First-principles data

## interface of BaSnxTi1−xO3 (x = 0.25) with KxNa1−xTaO3 (x = 0.5) on K0.5Na0.5TaO3(001)
a dielectric-dependent hybrid with spin–orbit coupling results
remark: this method failed a lab check: barrier for electrons
conduction band lineup (K0.5Na0.5TaO3 measured from BaSn0.25Ti0.75O3): 0.280 eV

## interface of BaxPb1−xTiO3 (x = 0.5) with SrSnxTi1−xO3 (x = 0.5) on GdScO3(001)
a dielectric-dependent hybrid with spin–orbit coupling results
remark: this method failed a lab check: barrier for electrons
conduction band lineup (SrSn0.5Ti0.5O3 measured from Ba0.5Pb0.5TiO3): 1.43 eV

## interface of AlxGa1−xP (x = 0.4375) with InxGa1−xP (x = 0.125) on Al0.5625Ga0.4375P(001)
HSE06 with spin–orbit coupling results
conduction band lineup (In0.125Ga0.875P measured from Al0.4375Ga0.5625P): 0.227 eV
valence band lineup (Al0.4375Ga0.5625P measured from In0.125Ga0.875P): -0.315 eV
calculated band gap of Al0.4375Ga0.5625P: 2.23 eV
calculated band gap of In0.125Ga0.875P: 2.14 eV

## interface of CdxMg1−xS (x = 0.3125) with In0.0625Al0.4375Ga0.5As on Ge(110)
HSE06 with spin–orbit coupling results
remark: this method failed a lab check: barrier for electrons
conduction band lineup (In0.0625Al0.4375Ga0.5As measured from Cd0.3125Mg0.6875S): 0.325 eV

## interface of InxGa1−xAs (x = 0.25) with InxGa1−xAs (x = 0.375) on GaAs(001)
HSE06 with spin–orbit coupling results
conduction band lineup (In0.375Ga0.625As measured from In0.25Ga0.75As): -0.0869 eV
valence band lineup (In0.25Ga0.75As measured from In0.375Ga0.625As): -0.0398 eV
calculated band gap of In0.25Ga0.75As: 0.950 eV
calculated band gap of In0.375Ga0.625As: 0.823 eV

## In0.25Al0.125Ga0.625As/Al0.0625Ga0.9375As0.75Sb0.25 on GaAs(001)
HSE06 with spin–orbit coupling results
conduction band lineup (Al0.0625Ga0.9375As0.75Sb0.25 measured from In0.25Al0.125Ga0.625As): 0.187 eV
valence band lineup (In0.25Al0.125Ga0.625As measured from Al0.0625Ga0.9375As0.75Sb0.25): -0.316 eV
calculated band gap of In0.25Al0.125Ga0.625As: 1.16 eV
calculated band gap of Al0.0625Ga0.9375As0.75Sb0.25: 1.03 eV

## interface of InxGa1−xAs (x = 0.5625) with In0.6875Al0.1875Ga0.125As0.8125Sb0.1875 on InP(001)
HSE06 with spin–orbit coupling results
conduction band lineup (In0.6875Al0.1875Ga0.125As0.8125Sb0.1875 measured from In0.5625Ga0.4375As): 0.189 eV
valence band lineup (In0.5625Ga0.4375As measured from In0.6875Al0.1875Ga0.125As0.8125Sb0.1875): -0.209 eV
calculated band gap of In0.5625Ga0.4375As: 0.601 eV
calculated band gap of In0.6875Al0.1875Ga0.125As0.8125Sb0.1875: 0.581 eV

## In0.3125Ga0.6875Sb/In0.375Al0.625Sb on GaSb(001)
HSE06 with spin–orbit coupling results
conduction band lineup (In0.375Al0.625Sb measured from In0.3125Ga0.6875Sb): 0.566 eV
valence band lineup (In0.3125Ga0.6875Sb measured from In0.375Al0.625Sb): 0.262 eV
calculated band gap of In0.3125Ga0.6875Sb: 0.351 eV
calculated band gap of In0.375Al0.625Sb: 1.18 eV